According to r²SCAN shifted to the HSE06 gap, NdOBr (neodymium oxybromide) (P4/nmm) has a refractive index at long wavelengths of 2.00, an electronic permittivity of 4.01, a refractive index at 589 nm of 2.04, a birefringence at long wavelengths of 0.085, a birefringence at 589 nm of 0.090 and a Abbe number of 35.
According to r2SCAN meta-GGA, Ca2Rh2Zn (C2/c) has an interband ε2 (3 eV) of 11 and an interband ε2 (5 eV) of 4.0.
At the r²SCAN+rVV10 level, SnKRbSe3 (P-1) shows a distance to the next valence band of 0.03 eV.
At the r²SCAN+rVV10 level, BiSn4Sb2 (R-3m) shows a permittivity at 633 nm (ε1) of -41 and a permittivity at 633 nm (ε2) of 21.
At the r2SCAN meta-GGA level, Nb2TaTi5 (Cm) shows a states at Fermi level with spin-orbit coupling of 1.22 per eV per atom and a cohesive energy with spin-orbit coupling of 5.34 eV/atom.
According to r2SCAN meta-GGA, Ni3As2 (trinickel diarsenide) (Ibam) has a width of hyperbolic range of 0.00 eV and a mean interband ε2 from 800 to 2500 nm of 44.
At the r2SCAN meta-GGA level, Cs2KZnF6 (Fm-3m) shows a permittivity at 633 nm (ε1) of 2.7 and a permittivity at 633 nm (ε2) of 0.01.
According to r²SCAN+U, Co3Ni3Li4O12 (P-1) has a largest spin moment within a sphere of 0.99 μB.